Simulation summary

Crystal  Symmetry  System  Functional  Remark  Result
ScPdGe  P-62m  on the lattice of TiPdGe  MS-PBEl  -  density of states within about 0.2 eV of the Fermi level 0.536 states/eV per atom
AgInSn intermetallic  No. 107  -  DFT (PBEsol)  -  elastic constant C44 2.71 GPa; Drude plasma energy (mean over directions) 8.868 eV; Drude plasma energy (in the basal plane) 9.229 eV; Drude plasma energy (along c) 8.098 eV; resistivity times mean free path, ρλ (mean over directions) 8.134 10⁻¹⁶ Ω m²; resistivity times mean free path, ρλ (in the basal plane) 7.625 10⁻¹⁶ Ω m²
Ti₂CuPd₅ intermetallic  No. 139  (001)-plane biaxial strain: -1.2%  DFT (PBEsol)  doubtful: two programs disagree under PBEsol  magnetic moment 0.1 μB/atom
Mg₂HgZn₂O₅ (magnesium mercury zinc oxide)  No. 160  -  MACE-MPA-0 (machine-learned potential)  -  shear modulus (Hill average) 33.44 GPa; Young's modulus (Hill average) 90.66 GPa; elastic constant C11 160.4 GPa; elastic constant C12 75.96 GPa; elastic constant C13 67.05 GPa; elastic constant C33 203.2 GPa
IrCuSiS₄  No. 74  -  SOGGA  -  volume 16 Å³/atom
BaLaPt₂Zn₂ intermetallic  No. 164  -  MACE-MPA-0 (machine-learned potential)  -  formation energy -0.8 eV/atom
GaAlN2  P2/m  -  HSE06 hybrid DFT  -  computed band gap 3.1 eV
ZrCuIn intermetallic  No. 194  -  r²SCAN+rVV10  -  formation energy -0.3 eV/atom